Calculated properties

Compound & Symmetry & System & Theory & Result \\
\hline
trigonal CoRh$_5$ & P$\bar{3}$m1 & - & rVV10 & density of states within about 0.2 eV of the Fermi energy 1.427 states/eV per atom; spin polarization around the Fermi energy -8.08 %; Hill shear modulus 132.6 GPa; E$_{VRH}$ 334.0 GPa; C11 438.2 GPa; C12 143.4 GPa \\
AuCl3 & P21/c & at 1.5 GPa & GW (G0W0 from PBEsol) & calculated direct gap E$_g$,dir 2.724 eV \\
HfTaW2Ge2 & P4mm & - & DFT (LDA) & cell volume per atom 16.3 Å^3/atom \\
orthorhombic CdZnH$_4$F$_8$ & F222 & - & DFT-r2SCAN & average electron effective mass 0.50 m₀ \\
rhombohedral TaLaBa$_2$O$_6$ & R$\bar{3}$ & -1.5% biaxial strain in the (11-20) plane & DFT-PBEsol & cell volume per atom 15.6 Å^3/atom \\
Mg2MoInO6 & R3 & +1% biaxial strain in the (0001) plane & MACE-MPA-0 (machine-learned potential) & strain energy E$_s$ 1.996 meV atom⁻¹; mean in-plane normal stress in the tension-positive convention 2.733 GPa \\
trigonal Al$_6$Te$_2$Se$_3$S & P3m1 & - & HSEsol & calculated direct gap E$_g$,dir 2.198 eV; harmonic mean of the directional hole effective masses 0.322 m₀ \\
rhombohedral Sn$_3$NiAu$_3$ & R$\bar{3}$ & - & DFT-PBEsol & cell volume per atom 19.7 Å^3/atom \\
orthorhombic Al$_8$Cu$_3$Ti & C222 & at 12 GPa & PET-MAD-S 1.6 (machine-learned potential) & cell volume per atom 14.1 Å^3/atom \\
rhombohedral In$_2$SbSe & R$\bar{3}$m & - & DFT-PBEsol & density of states within about 0.2 eV of the Fermi energy 0.349 states/eV per atom; average electron speed at the Fermi level 9.028 10⁵ m/s \\
tetragonal NiCoLa$_2$C & P4/mmm & - & r2SCAN+rVV10 & density of states within about 0.2 eV of the Fermi energy 0.543 states/eV per atom \\
orthorhombic GaAlLi$_2$K$_4$P$_4$ & I222 & at 4 GPa & DFT-HSE06 & cell volume per atom 20.9 Å^3/atom \\